Computed values

Sn₃NiPd₂Sc₃ (P-62m), neutral scandium vacancy defect (VSc), 27-atom supercell, referenced to the pure elements / DFT-PBEsol / formation energy E_f: 2.81 eV
Ta2Ni3PdAu2 (C222) / SevenNet-0 (machine-learned potential) / maximum zone-centre phonon frequency ω_max of the modelled cell: 218.4 cm^-1 / TaPd₂Au–TaNi₂Au mixing energy (I4/mmm endmembers as reference): 32.79 meV/atom
Ni₅Pd₂Fe (I4/mmm) / DFT-r2SCAN (remark: without LO-TO splitting) / highest optical phonon frequency at Γ: 283 cm^-1
IrRu₃Hf₄, slab model of the (100) surface, around 11 Å thick, {110} surface in the parent cubic setting, substitutional Co on the outermost Ru sites / DFT-r2SCAN / WF: 4.22 eV